Formula, System, Method, Remark, Energy of mixing from In2TeSe and In2SSe as such sheets [meV/atom]
In6 S1 Se3 Te2, 2D sheet, PBE+D3(BJ), doubtful: it includes the strain energy of another functional's geometry, -6.474